{"compound": "gas–solid reaction PtF₆(g) + 3 (CH₃)₃CNH₂(g) → Pt(s) + 3 CH₃C(CH₂)NH₂(g) + 3/2 C₂H₄(g) + 6 HF(g), written per PtF₆ molecule", "method": "optB88-vdW//rev-vdW-DF2", "remark": "this method missed its lab check, putting depositions too far uphill", "electronic reaction energy [eV]": -2.94, "reaction free energy with each gas at 1 bar (200 °C) [eV]": -8.08, "reaction free energy with each gas at 1 bar (300 °C) [eV]": -9.06, "reaction free energy with each gas at 1 bar (400 °C) [eV]": -10.04}
{"compound": "the reaction 5/3 Al(CH3CH(CH2)CH3)3(g) + Co(tmeda)Cl2(g) → CoAl(s) + 2/3 AlCl3(g) + tmeda(g) + 5 CH3C(CH2)CH3(g) + 5/2 H2(g)", "system": "tmeda: tetramethylethylenediamine", "method": "r2SCAN+rVV10//rev-vdW-DF2", "remark": "this method missed its lab check, putting depositions too far uphill", "electronic reaction energy [eV]": 2.22, "reaction free energy with each gas at 1 bar (200 °C) [eV]": -3.09, "reaction free energy with each gas at 1 bar (300 °C) [eV]": -4.02, "reaction free energy with each gas at 1 bar (400 °C) [eV]": -4.96}
{"compound": "the reaction W(CH3)6(g) + 3 H2(g) → W(s) + 6 CH4(g)", "method": "RPBE//rev-vdW-DF2", "remark": "this method missed its lab check, putting depositions too far uphill", "electronic reaction energy [eV]": -7.81, "reaction free energy with each gas at 1 bar (200 °C) [eV]": -8.65, "reaction free energy with each gas at 1 bar (300 °C) [eV]": -8.91, "reaction free energy with each gas at 1 bar (400 °C) [eV]": -9.15}
{"compound": "the reaction TaBr5(g) + 5/3 NH3(g) → TaN(s) + 1/3 N2(g) + 5 HBr(g)", "method": "r2SCAN+rVV10//rev-vdW-DF2", "remark": "this method missed its lab check, putting depositions too far uphill", "electronic reaction energy [eV]": 2.96, "reaction free energy with each gas at 1 bar (200 °C) [eV]": 0.84, "reaction free energy with each gas at 1 bar (300 °C) [eV]": 0.51, "reaction free energy with each gas at 1 bar (400 °C) [eV]": 0.19}
{"compound": "reaction Ni(Me-amd)2(g) + 4 H2O2(g) → Ni(s) + 4 CO2(g) + 4 HCN(g) + 11 H2(g)", "system": "Me-amd: N,N'-dimethylacetamidinate", "method": "r2SCAN+rVV10//rev-vdW-DF2", "remark": "this method missed its lab check, putting depositions too far uphill", "electronic reaction energy [eV]": -2.57, "reaction free energy with each gas at 1 bar (200 °C) [eV]": -13.56, "reaction free energy with each gas at 1 bar (300 °C) [eV]": -15.33, "reaction free energy with each gas at 1 bar (400 °C) [eV]": -17.12}
{"compound": "the reaction Ni(dmap)2(g) → Ni(s) + 3 C(s) + CO2(g) + N2(g) + 6 CH4(g)", "system": "dmap: 1-dimethylamino-2-propoxide", "method": "optB88-vdW//rev-vdW-DF2", "remark": "this method missed its lab check, putting depositions too far uphill", "electronic reaction energy [eV]": -3.25, "reaction free energy with each gas at 1 bar (200 °C) [eV]": -8.90, "reaction free energy with each gas at 1 bar (300 °C) [eV]": -9.94, "reaction free energy with each gas at 1 bar (400 °C) [eV]": -10.97}
{"compound": "reaction Cu(hfac)2(g) + 11 H2O2(g) → Cu(s) + 10 CO2(g) + 6 H2O(g) + 12 HF(g)", "system": "hfac: hexafluoroacetylacetonate", "method": "RPBE//rev-vdW-DF2", "remark": "this method missed its lab check, putting depositions too far uphill", "electronic reaction energy [eV]": -41.87, "reaction free energy with each gas at 1 bar (200 °C) [eV]": -53.35, "reaction free energy with each gas at 1 bar (300 °C) [eV]": -55.58, "reaction free energy with each gas at 1 bar (400 °C) [eV]": -57.80}
{"compound": "reaction 72/5 CuAl(s) + [Al(N(CH3)2)3]2(g) → 8/5 Cu9Al4(s) + Al4C3(s) + 6 AlN(s) + 9 CH4(g)", "method": "RPBE//rev-vdW-DF2", "remark": "this method missed its lab check, putting depositions too far uphill", "electronic reaction energy [eV]": -16.71, "reaction free energy with each gas at 1 bar (200 °C) [eV]": -22.10, "reaction free energy with each gas at 1 bar (300 °C) [eV]": -23.03, "reaction free energy with each gas at 1 bar (400 °C) [eV]": -23.96}
{"compound": "reaction Ni(CH2CHCH2)2(g) + 2 SiH2I2(g) → NiSi(s) + SiI4(g) + 2 C2H4(g) + C2H2(g) + 2 H2(g)", "method": "optB88-vdW//rev-vdW-DF2", "remark": "this method missed its lab check, putting depositions too far uphill", "electronic reaction energy [eV]": 0.75, "reaction free energy with each gas at 1 bar (200 °C) [eV]": -1.24, "reaction free energy with each gas at 1 bar (300 °C) [eV]": -1.62, "reaction free energy with each gas at 1 bar (400 °C) [eV]": -1.99}
{"compound": "reaction Ti(CH3)2Cp2(g) + 10 SiH2Cl2(g) → TiSi(s) + CpH(g) + 2 SiHCl3(g) + 7 SiCl2(g) + 7 CH4(g)", "method": "optB88-vdW//rev-vdW-DF2", "remark": "this method missed its lab check, putting depositions too far uphill", "electronic reaction energy [eV]": 2.81, "reaction free energy with each gas at 1 bar (200 °C) [eV]": -0.79, "reaction free energy with each gas at 1 bar (300 °C) [eV]": -1.67, "reaction free energy with each gas at 1 bar (400 °C) [eV]": -2.52}
{"compound": "reaction Co(iPr-amd)2(g) + 2/3 Si3H8(g) → CoSi2(s) + 2 CH3CH(CH3)NCCH2(g) + 2 CH3CN(g) + C2H4(g) + 17/3 H2(g)", "system": "iPr-amd: N,N'-diisopropylacetamidinate", "method": "RPBE//rev-vdW-DF2", "remark": "this method missed its lab check, putting depositions too far uphill", "electronic reaction energy [eV]": 3.13, "reaction free energy with each gas at 1 bar (200 °C) [eV]": -4.19, "reaction free energy with each gas at 1 bar (300 °C) [eV]": -5.47, "reaction free energy with each gas at 1 bar (400 °C) [eV]": -6.76}
{"compound": "the reaction CoH(PF3)4(g) + 7/6 (CH3)2NNH2(g) → Co(s) + 4 PF3(g) + HCN(g) + 4/3 CH4(g) + 4/3 NH3(g)", "method": "r2SCAN+rVV10//rev-vdW-DF2", "remark": "this method missed its lab check, putting depositions too far uphill", "electronic reaction energy [eV]": 2.06, "reaction free energy with each gas at 1 bar (200 °C) [eV]": -2.47, "reaction free energy with each gas at 1 bar (300 °C) [eV]": -3.33, "reaction free energy with each gas at 1 bar (400 °C) [eV]": -4.17}
{"compound": "reaction Al(CH3CH(CH2)CH3)3(g) + 3 Cu(P(CH3)3)Cp(g) → Cu3Al(s) + 3 CpH(g) + 3 CH3C(CH2)CH3(g) + 3 P(CH3)3(g)", "method": "RPBE//rev-vdW-DF2", "remark": "this method missed its lab check, putting depositions too far uphill", "electronic reaction energy [eV]": -0.48, "reaction free energy with each gas at 1 bar (200 °C) [eV]": -4.26, "reaction free energy with each gas at 1 bar (300 °C) [eV]": -4.97, "reaction free energy with each gas at 1 bar (400 °C) [eV]": -5.66}
{"compound": "reaction 29 NiSi(s) + Ni(EtCp)2(g) → 15 Ni2Si(s) + 14 SiC(s) + 9 H2(g)", "method": "r2SCAN+rVV10//rev-vdW-DF2", "remark": "this method missed its lab check, putting depositions too far uphill", "electronic reaction energy [eV]": -5.34, "reaction free energy with each gas at 1 bar (200 °C) [eV]": -11.01, "reaction free energy with each gas at 1 bar (300 °C) [eV]": -11.81, "reaction free energy with each gas at 1 bar (400 °C) [eV]": -12.59}
{"compound": "reaction 5 MoH2Cp2(g) + 3/2 Si2H6(g) → Mo5Si3(s) + 10 CpH(g) + 9/2 H2(g)", "method": "rev-vdW-DF2", "remark": "this method missed its lab check, putting depositions too far uphill", "electronic reaction energy [eV]": -2.77, "reaction free energy with each gas at 1 bar (200 °C) [eV]": -8.24, "reaction free energy with each gas at 1 bar (300 °C) [eV]": -9.42, "reaction free energy with each gas at 1 bar (400 °C) [eV]": -10.56}
{"compound": "reaction MoH2Cp2(g) + 14 H2(g) → Mo(s) + 10 CH4(g)", "method": "r2SCAN+rVV10//rev-vdW-DF2", "remark": "this method missed its lab check, putting depositions too far uphill", "electronic reaction energy [eV]": -13.17, "reaction free energy with each gas at 1 bar (200 °C) [eV]": -8.67, "reaction free energy with each gas at 1 bar (300 °C) [eV]": -8.20, "reaction free energy with each gas at 1 bar (400 °C) [eV]": -7.68}
{"compound": "reaction 1/2 [ScI3]2(g) + 4 SiHCl3(g) → ScSi(s) + 3 SiCl3I(g) + 1/2 H2(g) + 3 HCl(g)", "method": "RPBE//rev-vdW-DF2", "remark": "this method missed its lab check, putting depositions too far uphill", "electronic reaction energy [eV]": 3.93, "reaction free energy with each gas at 1 bar (200 °C) [eV]": 2.76, "reaction free energy with each gas at 1 bar (300 °C) [eV]": 2.54, "reaction free energy with each gas at 1 bar (400 °C) [eV]": 2.31}
{"compound": "reaction 2 Ni(PF3)4(g) + 27 Al(CH3)3(g) + 57/2 H2(g) → Ni2Al3(s) + 24 Al(CH3)2F(g) + 33 CH4(g) + 8 PH3(g)", "method": "RPBE//rev-vdW-DF2", "remark": "this method missed its lab check, putting depositions too far uphill", "electronic reaction energy [eV]": -47.87, "reaction free energy with each gas at 1 bar (200 °C) [eV]": -49.74, "reaction free energy with each gas at 1 bar (300 °C) [eV]": -50.72, "reaction free energy with each gas at 1 bar (400 °C) [eV]": -51.58}
{"compound": "the reaction Cu(acac)2(g) → Cu(s) + 9/2 C(s) + 2 CO2(g) + 7/2 CH4(g)", "system": "acac: acetylacetonate", "method": "rev-vdW-DF2", "remark": "this method missed its lab check, putting depositions too far uphill", "electronic reaction energy [eV]": -3.47, "reaction free energy with each gas at 1 bar (200 °C) [eV]": -6.43, "reaction free energy with each gas at 1 bar (300 °C) [eV]": -6.98, "reaction free energy with each gas at 1 bar (400 °C) [eV]": -7.52}
{"compound": "the reaction Zr(N(CH3)2)4(g) + 2 SiH3N(CH3)2(g) → ZrSi2(s) + 6 CH3NCH2(g) + 6 H2(g)", "method": "RPBE//rev-vdW-DF2", "remark": "this method missed its lab check, putting depositions too far uphill", "electronic reaction energy [eV]": 6.13, "reaction free energy with each gas at 1 bar (200 °C) [eV]": -0.56, "reaction free energy with each gas at 1 bar (300 °C) [eV]": -1.72, "reaction free energy with each gas at 1 bar (400 °C) [eV]": -2.89}
{"compound": "reaction 1/14 Mo5Si3(s) + Si2Cl6(g) → 5/14 MoSi2(s) + 3/2 SiCl4(g)", "method": "rev-vdW-DF2", "remark": "not checked against measurements", "electronic reaction energy [eV]": -0.37, "reaction free energy with each gas at 1 bar (200 °C) [eV]": -0.63, "reaction free energy with each gas at 1 bar (300 °C) [eV]": -0.67, "reaction free energy with each gas at 1 bar (400 °C) [eV]": -0.71}
{"compound": "reaction 2 Ni(dmap)2(g) + 4 SiHCl3(g) → Ni2Si(s) + 4 CH3N(CH3)CH2C(CH3)O(g) + 3 SiCl4(g) + 4 H2(g)", "system": "dmap: 1-dimethylamino-2-propoxide", "method": "RPBE//rev-vdW-DF2", "remark": "this method missed its lab check, putting depositions too far uphill", "electronic reaction energy [eV]": -0.91, "reaction free energy with each gas at 1 bar (200 °C) [eV]": -5.68, "reaction free energy with each gas at 1 bar (300 °C) [eV]": -6.53, "reaction free energy with each gas at 1 bar (400 °C) [eV]": -7.37}
{"compound": "reaction Ir(CH2CHCH2)(CO)3(g) + 1/4 O2(g) → Ir(s) + CH2CCH2(g) + 3 CO(g) + 1/2 H2O(g)", "method": "optB88-vdW//rev-vdW-DF2", "remark": "this method missed its lab check, putting depositions too far uphill", "electronic reaction energy [eV]": 1.96, "reaction free energy with each gas at 1 bar (200 °C) [eV]": -0.52, "reaction free energy with each gas at 1 bar (300 °C) [eV]": -0.98, "reaction free energy with each gas at 1 bar (400 °C) [eV]": -1.44}
{"compound": "reaction of IrF₆(g) with 1/2 Si₃H₈(g) to give IrSi(s), 1/2 SiF₄(g) and 4 HF(g)", "method": "rev-vdW-DF2", "remark": "this method missed its lab check, putting depositions too far uphill", "electronic reaction energy [eV]": -10.17, "reaction free energy with each gas at 1 bar (200 °C) [eV]": -11.81, "reaction free energy with each gas at 1 bar (300 °C) [eV]": -12.19, "reaction free energy with each gas at 1 bar (400 °C) [eV]": -12.56}
{"compound": "reaction 13/6 [Al(N(CH3)2)3]2(g) + ZrCl4(g) → ZrAl3(s) + 4/3 AlCl3(g) + 13 CH3NCH2(g) + 13/2 H2(g)", "method": "r2SCAN+rVV10//rev-vdW-DF2", "remark": "this method missed its lab check, putting depositions too far uphill", "electronic reaction energy [eV]": 24.68, "reaction free energy with each gas at 1 bar (200 °C) [eV]": 9.08, "reaction free energy with each gas at 1 bar (300 °C) [eV]": 6.34, "reaction free energy with each gas at 1 bar (400 °C) [eV]": 3.60}
{"compound": "reaction 5 Ni2Al3(s) + Ni(iPr-amd)2(g) → 11 NiAl(s) + 4 AlN(s) + 15/2 C(s) + 17/2 CH4(g)", "system": "iPr-amd: N,N'-diisopropylacetamidinate", "method": "optB88-vdW//rev-vdW-DF2", "remark": "this method missed its lab check, putting depositions too far uphill", "electronic reaction energy [eV]": -15.92, "reaction free energy with each gas at 1 bar (200 °C) [eV]": -21.22, "reaction free energy with each gas at 1 bar (300 °C) [eV]": -22.16, "reaction free energy with each gas at 1 bar (400 °C) [eV]": -23.06}
{"compound": "the reaction Ti(CH3)2Cp2(g) + 2 SiH4(g) → TiSi2(s) + 4 C2H2(g) + 4 CH4(g)", "method": "RPBE//rev-vdW-DF2", "remark": "this method missed its lab check, putting depositions too far uphill", "electronic reaction energy [eV]": 3.25, "reaction free energy with each gas at 1 bar (200 °C) [eV]": -0.31, "reaction free energy with each gas at 1 bar (300 °C) [eV]": -1.07, "reaction free energy with each gas at 1 bar (400 °C) [eV]": -1.82}
{"compound": "reaction 1/2 [RuCl2(CO)3]2(g) + 5/3 Al(C2H5)3(g) → RuAl(s) + 2/3 AlCl3(g) + 5 C2H4(g) + 3 CO(g) + 5/2 H2(g)", "method": "r2SCAN+rVV10//rev-vdW-DF2", "remark": "this method missed its lab check, putting depositions too far uphill", "electronic reaction energy [eV]": 4.94, "reaction free energy with each gas at 1 bar (200 °C) [eV]": -1.74, "reaction free energy with each gas at 1 bar (300 °C) [eV]": -2.95, "reaction free energy with each gas at 1 bar (400 °C) [eV]": -4.13}
{"compound": "reaction 1/2 ZrSi2(s) + SiH2Cl2(g) → 2 Si(s) + 1/2 ZrCl4(g) + H2(g)", "method": "optB88-vdW//rev-vdW-DF2", "remark": "this method missed its lab check, putting depositions too far uphill", "electronic reaction energy [eV]": -0.57, "reaction free energy with each gas at 1 bar (200 °C) [eV]": -0.82, "reaction free energy with each gas at 1 bar (300 °C) [eV]": -0.86, "reaction free energy with each gas at 1 bar (400 °C) [eV]": -0.91}
{"compound": "reaction 31 Ni(CH2CHCH2)2(g) + 6 Si2Cl6(g) + 18 H2(g) → Ni31Si12(s) + 31 CH3CHCH2(g) + 31 CH2CCH2(g) + 36 HCl(g)", "method": "RPBE//rev-vdW-DF2", "remark": "this method missed its lab check, putting depositions too far uphill", "electronic reaction energy [eV]": 7.97, "reaction free energy with each gas at 1 bar (200 °C) [eV]": -29.34, "reaction free energy with each gas at 1 bar (300 °C) [eV]": -36.69, "reaction free energy with each gas at 1 bar (400 °C) [eV]": -43.93}
{"compound": "the reaction Ni(tmeda)Cl2(g) + 5/3 Al(CH3)3(g) → NiAl(s) + 2/3 AlCl3(g) + tmeda(g) + 5/2 C2H4(g) + 5/2 H2(g)", "system": "tmeda: tetramethylethylenediamine", "method": "rev-vdW-DF2", "remark": "this method missed its lab check, putting depositions too far uphill", "electronic reaction energy [eV]": -0.13, "reaction free energy with each gas at 1 bar (200 °C) [eV]": -2.85, "reaction free energy with each gas at 1 bar (300 °C) [eV]": -3.30, "reaction free energy with each gas at 1 bar (400 °C) [eV]": -3.76}
{"compound": "reaction 7 CoSi(s) + Co(iPr-amd)2(g) → 4 Co2Si(s) + Si3N4(s) + 15/2 C(s) + 17/2 CH4(g)", "system": "iPr-amd: N,N'-diisopropylacetamidinate", "method": "RPBE//rev-vdW-DF2", "remark": "this method missed its lab check, putting depositions too far uphill", "electronic reaction energy [eV]": -8.80, "reaction free energy with each gas at 1 bar (200 °C) [eV]": -13.91, "reaction free energy with each gas at 1 bar (300 °C) [eV]": -14.82, "reaction free energy with each gas at 1 bar (400 °C) [eV]": -15.71}